Calculated properties

amorphous Ga-Zn oxide (Ga:Zn = 2:1), O atom (bonded to 3 Ga; 3.41 Å from the defect) at an O vacancy (charge 0; the missing O was bonded to 2 Ga and 2 Zn; nearest metals Ga at 1.6 Å, Ga at 1.8 Å, Zn at 2.5 Å, Zn at 2.6 Å and Zn at 2.8 Å) by r2SCAN (remark: such values missed their lab check; a learned potential made the glass) → quadrupole coupling C_Q of ¹⁷O 5.60 MHz, field-gradient asymmetry η 0.09
polar Pca2₁ Hf0.5Zr0.5O2 containing Ho on 6.25% of cation sites together with compensating O-site vacancies on 1.56% of O sites, zero stress, single Hf15Zr15Ho2O63 SQS, lowest-energy unconstrained switching path found, 32 f.u. reversed by r2SCAN (remark: not checked against measurements) → switching barrier 41.4 meV per formula unit
saddle point for the gas-phase VCl4 + SiH(CH3)3 → VHCl3 + SiCl(CH3)3 ligand-exchange reaction, doublet pathway by ωB97X-D3(BJ) → V-Cl distance (breaking bond) 2.33 Å, V-Cl Mayer bond order (breaking bond) 0.76, Si-H distance (breaking bond) 1.76 Å, Si-H Mayer bond order (breaking bond) 0.30, V-H distance (forming bond) 1.64 Å, V-H Mayer bond order (forming bond) 0.62
CH3C(CH)CH2 on the (001) face of Al/Cu-terminated η2-CuAl in the b < c < a setting by r2SCAN+rVV10//rev-vdW-DF2 (remark: the same calculation in rev-vdW-DF2 missed its lab check) → formation energy (against CH4(g) and H2(g)) 3.49 eV